Calculated properties

We ran r2SCAN meta-GGA on a randomly mixed alloy of (AlxAs1−x)2O3 (x = 0.625) (space group R-3c) (remark: The cell didn't keep the structure that is given, since its atoms moved up to 2.1 Å from their sites, so its values are those of a distorted form; The semilocal gap was 0.09 eV narrower at other k-points than at the end members' valleys, so the gap is too wide by about that) and found that its energy of formation is -2.36 eV per atom.

When a (110)-oriented surface of O9 Sr3 W2 (space group C2/c) (outermost layer half a layer of O, subsurface O, W, SrO, half a layer of O and SrO, from the bulk band edges) is calculated with HSE06 hybrid DFT, the ionization potential is 7.44 eV.

We ran r2SCAN meta-GGA on a (010)-oriented surface of Al1 Pd1 Pt2 (space group Fmmm) (outermost layer Pt, subsurface 2 Pt) and found that its work function is 5.35 eV.

We ran r²SCAN+U on a (011)-oriented surface of weberite Na2NiCrF7 (outermost layer 2 F (out of 3 F), subsurface F, from the bulk band edges) and found that its ionization potential is 7.45 eV.

When the vacancy–vacancy complex (V(Se)–V(W)) in 2H-tungsten diselenide (space group P6_3/mmc) is calculated with HSE06 hybrid DFT (remark: v_Se–v_W(-3) may not be converged; the host may rearrange around v_Se–v_W(-2)), the transition level above valence band (-2/-3) is 1.43 eV and the transition level below conduction band (-2/-3) is 0.02 eV.

We ran r²SCAN+rVV10 on a (0001)-oriented surface of Bi2 Ca1 O4 (space group R-3m) (outermost layer Bi, subsurface O) and found that its outer atoms move out from slab middle (Bi) is 0.00 Å.

We ran HSE06 hybrid DFT on a (001)-oriented surface of Co2 Na7 O6 Rb1 (space group C2/m) (outermost layer half a layer of Rb, subsurface NaO, from the bulk band edges) and found that its electron affinity is 0.16 eV.

When a (001)-oriented surface of Ca2 Ga1 Mo1 O6 (space group P2_1/c) (outermost layer Ca2O2, subsurface 2 O, from the bulk band edges) is calculated with r²SCAN+U, the electron affinity is 1.91 eV.

We ran r²SCAN+rVV10 with HSE06 band edges on substitutional O on the N site in C17H16N2 (space group P-1) (2i Wyckoff site with reduced coordinates (0.17, 0.87, 0.19)) and found that its unpaired electrons (charge +1) is 0.00, its unpaired electrons (charge 0) is 1 and its unpaired electrons (charge -1) is 0.00.

We ran r²SCAN+rVV10 on a (010)-oriented surface of Cu1 In1 Mn1 Te3 (space group Cm) (outermost layer Cu1 In1 Mn1 Te3, subsurface Cu1 In1 Mn1 Te3) and found that its outer atoms move out from slab middle (Cu) is -0.66 Å, its outer atoms move out from slab middle (In) is -0.52 Å and its outer atoms move out from slab middle (Mn) is -0.93 Å.

When a (010)-oriented surface of Ba1 Mg2 Se3 (space group Immm) (outermost layer Ba1 Mg2 Se3, subsurface Ba1 Mg2 Se3) is calculated with r²SCAN+rVV10, the filled surface states above valence top is 0.19 eV and the tensile surface stress averaged over directions is 1.0 N/m.

We ran r²SCAN with HSE06 band edges on interstitial N in α-P3N5 (space group C2/c) (in equilibrium with the phases into which the crystal would decompose) (remark: further charges may be stable) and found that its formation energy with Fermi level in mid gap is 4.34 eV.

When a (11-24)-oriented surface of Sm1 Tl1 Zn1 (space group P6_3/mmc) (outermost layer Sm1 Tl1 Zn1, subsurface Sm1 Tl1 Zn1) is calculated with r2SCAN meta-GGA, the outer atoms move out from slab middle (Zn) is -0.36 Å, the outer atoms move out from slab middle (Tl) is -0.05 Å and the outer atoms move out from slab middle (Sm) is -0.13 Å.

When interstitial H in chalcopyrite BeSiAs2 (space group I-42d) is calculated with HSE06 hybrid DFT, the transition level above valence band (+1/-1) is 0.90 eV and the transition level below conduction band (+1/-1) is 0.76 eV.

We ran r²SCAN+rVV10 on a neutral vacancy on the Bi sublattice in Bi2 Ge1 Te4 (space group R-3m) (bismuth-rich environment) and found that its unrelaxed formation energy is 2.53 eV.

When a (110)-oriented surface of Ba4 Fe2 O11 Y2 (space group Pmc2_1) (outermost layer O, subsurface 2 O) is calculated with r²SCAN+U, the tensile surface stress averaged over directions is -0.4 N/m.

We ran HSE06 hybrid DFT on F on O's site in Dy2O3 (space group Ia-3) (remark: further charges may be stable; 4f levels left out) and found that its transition level above valence band (+1/0) is 5.03 eV and its transition level below conduction band (+1/0) is 0.45 eV.

When O vacancy (V(O)) diffusion in Ruddlesden–Popper bilayer strontium ruthenate (space group Ccce) (path: the easiest) is calculated with r²SCAN on a learned potential's paths, the migration barrier is 1.84 eV.

When the (001) surface of FePS (space group P21/c) (ending in P over S, from the bulk band edges) is calculated with r2SCAN meta-GGA, the electron affinity is 4.93 eV.

We ran r²SCAN+rVV10 with HSE06 band edges on substitutional N on the Se site in Se2 Te1 Zn3 (space group Cc) (Wyckoff site 4a, x = 0.39, y = 0.25, z = 0.63) and found that its transition level above valence band (0/-1) is 0.06 eV and its transition level below conduction band (0/-1) is 2.21 eV.

When a (010)-oriented surface of Pt1 Se1 Sn1 (space group Pca2_1) (outermost layer Se, subsurface Pt, from the bulk band edges) is calculated with HSE06 hybrid DFT, the ionization potential is 5.77 eV.

When interstitial O in Be1 O3 Zn2 (space group Imm2) is calculated with r²SCAN with HSE06 band edges, the zero phonon line (hole capture at charge -1) is 2.57 eV and the relaxation energy (hole capture at charge -1) is 1.83 eV.

When the F–S complex (F(O)–S(O)) in monoclinic hafnium oxide (space group P2_1/c) is calculated with HSE06 hybrid DFT (remark: F_O–S_O(+7) is lower with its parts further apart; F_O–S_O(+7) may not be converged; S_O(+8) may not be converged; a level of F_O–S_O may be missing), the binding energy (positive if they attract) (Fermi level at the host's own trapped hole's level) is -1.71 eV.

We ran HSE06 hybrid DFT on the C–O complex (C(N)–O(N)) in c-boron nitride and found that its net spin moment (charge +1) is 1 μB and its net spin moment (charge 0) is 0 μB.

When Ir in dilute solid solution in Co7 W1 (space group P-6m2) is calculated with r2SCAN meta-GGA (remark: it replaces W), the heat of solution at saturation is -0.45 eV, the change of volume is 2.9 Å³ per solute atom and the solute moment is 0.7 μB.

We ran r²SCAN with HSE06 band edges on substitutional F on the S site in Hf2 N2 S1 (space group Immm) (under the most favorable growth conditions for the defect) and found that its formation energy with Fermi level in mid gap is 0.99 eV.

We ran r2SCAN meta-GGA on Al in dilute solid solution in cementite-type Cr3C (remark: it replaces Cr) and found that its heat of solution at saturation is 0.51 eV and its change of volume is 1.4 Å³ per solute atom.

We ran r2SCAN meta-GGA on a (0001)-oriented surface of Ge3 La1 V1 (space group P6_3/mmc) (outermost layer half a layer of V, subsurface LaGe3) and found that its moment within spheres of topmost atoms (V) is 1.97 μB.

When an In-on-Mg antisite in In1 Li1 Mg2 Se4 (space group Pmn2_1) is calculated with r²SCAN+rVV10 with HSE06 band edges, the unpaired electrons (charge +1) is 0.00, the unpaired electrons (charge 0) is 1 and the unpaired electrons (charge -1) is 0.00.

We ran r²SCAN with HSE06 band edges on Cu on Ga's site in wurtzite GaN (space group P63mc) and found that its emission width at 300 K (electron capture at charge 0) is 0.40 eV.

When a (100)-oriented surface of Au2 Ba1 Sn2 (space group P4/nmm) (outermost layer Au2 Ba1 Sn2, subsurface Au2 Ba1 Sn2) is calculated with r2SCAN meta-GGA, the surface energy is 0.65 J/m².

We ran RPA+ on HSE06's orbitals on F vacancy (V(F)) diffusion in rocksalt potassium fluoride (charge state +1) and found that its migration barrier (one hop, over the shortest distance, 3.76 Å) is 0.73 eV.